Q: What does r²SCAN give for CoSi2P4 (space group No. 5)?
A: The E_f is -0.15 eV per atom.

Q: What does r²SCAN give for K3AlTa4Si2O17 (space group C2/m)?
A: The E_f is -2.95 eV per atom.

Q: What does r2SCAN+rVV10 give for CuBiSb2 (space group No. 164)?
A: The E_f is 0.13 eV per atom.

Task: estimate the r²SCAN result for TiMo6Se2S6 (space group No. 148).
Answer: E_f -0.77 eV per atom

Task: estimate the r2SCAN+rVV10 result for Mg5Se3 (space group No. 63).
Answer: E_f -1.07 eV per atom

Q: What does r²SCAN give for CaPt3P2F2 (space group No. 2) (no spin)?
A: The E_f is -1.81 eV per atom.

Q: What does r2SCAN+rVV10 give for Nb4P3N (space group P-6m2)?
A: The E_f is -1.09 eV per atom.

Q: What does r2SCAN+U give for BaCoInO4 (space group No. 1)?
A: The E_f is -1.97 eV per atom.

Task: estimate the r2SCAN+rVV10 result for Zn4InP5 (space group No. 11).
Answer: E_f -0.24 eV per atom

Q: What does r²SCAN give for Nb4B (space group No. 63)?
A: The E_f is -0.32 eV per atom.

Task: estimate the r²SCAN result for SrCuAsF7 (space group No. 186).
Answer: E_f -2.51 eV per atom

Task: estimate the r²SCAN result for Ba2La2NiAs4 (space group No. 59).
Answer: E_f -1.32 eV per atom

Q: What does r²SCAN give for AgHf2O3(BO3) (space group No. 61)?
A: The E_f is -2.91 eV per atom.

Task: estimate the r²SCAN result for Ba2AgC (space group No. 55).
Answer: E_f -0.08 eV per atom

Q: What does r2SCAN+rVV10 give for Bi2SbTe5 (space group No. 160)?
A: The E_f is -0.19 eV per atom.

Task: estimate the r²SCAN result for NiZn2Al (space group P2/m).
Answer: E_f -0.30 eV per atom